compound, space group, system, functional, result
YNiSn2, Cmcm, on the lattice of YNiGe2, revTPSS, electronic DOS in a window of about ±0.2 eV centered on the Fermi energy 0.369 states/eV per atom
IrRhGe4, P4/mmm, on the lattice of IrRhSn4, DFT-LDA, electronic DOS in a window of about ±0.2 eV centered on the Fermi energy 0.532 states/eV per atom
MnNi2, C2/m, -, r2SCAN meta-GGA, electronic DOS in a window of about ±0.2 eV centered on the Fermi energy 0.583 states/eV per atom; spin polarisation near the Fermi level -49.44 %; largest local magnetic moment (spin contribution) 3.558 Bohr magnetons
USn, R-3m, "+2.4% uniaxial strain along [0001], other dimensions held", r2SCAN meta-GGA, electronic DOS in a window of about ±0.2 eV centered on the Fermi energy 1.292 states/eV per atom; spin polarisation near the Fermi level 64.32 %; largest local magnetic moment (spin contribution) 2.062 Bohr magnetons; energy difference ΔE with respect to the unstrained lattice 8.111 meV/atom; uniaxial normal stress (compression negative) 4.288 GPa
CePt2Al3, P6/mmm, on the lattice of CeNi2Al3, DFT-LDA, electronic DOS in a window of about ±0.2 eV centered on the Fermi energy 0.771 states/eV per atom
BaCu2O3, Cmmm, -0.5% biaxial strain in the (001) plane, vdW-DF-C09, electronic DOS in a window of about ±0.2 eV centered on the Fermi energy 0.296 states/eV per atom
LaY4, Cmmm, -, HSE06 hybrid DFT, electronic DOS in a window of about ±0.2 eV centered on the Fermi energy 1.189 states/eV per atom; Voigt–Reuss–Hill shear modulus 23.52 GPa; aggregate Young's modulus Y (VRH) 57.67 GPa; relative energy E_rel (reference: R-3m structure) -28.10 meV/atom; Poisson's ratio (Hill) 0.226; longitudinal sound velocity v_l (polycrystalline) 3.745 km s⁻¹
Ti2SnSe6, P-31m, at 2 GPa, DFT-LDA, electronic DOS in a window of about ±0.2 eV centered on the Fermi energy 0.376 states/eV per atom
Zr3Se5Te, R3, -, rev-vdW-DF2, electronic DOS in a window of about ±0.2 eV centered on the Fermi energy 0.089 states/eV per atom
Ta2NiPt, Pmm2, at 2 GPa, HSE03+SOC, electronic DOS in a window of about ±0.2 eV centered on the Fermi energy 0.767 states/eV per atom; ⟨v_F⟩ 3.599 10⁵ m/s
YZnSn, P63/mmc, -0.5% biaxial strain in the (0001) plane, HSE06 hybrid DFT, electronic DOS in a window of about ±0.2 eV centered on the Fermi energy 0.408 states/eV per atom; average of the two in-plane principal stresses (tension taken as positive) -0.707 GPa
Ti5Co4Pt, P4/mmm, -, v2-sregTM, electronic DOS in a window of about ±0.2 eV centered on the Fermi energy 0.784 states/eV per atom; spin polarisation near the Fermi level 54.01 %; largest local magnetic moment (spin contribution) 0.960 Bohr magnetons